At the optB88-vdW level, La2SiBr2 (R-3m) shows a bulk modulus of 27 GPa.
According to MACE-MPA-0 (machine-learned potential), AlNi2PtSc4 (R-3m) has a bulk modulus of 98 GPa.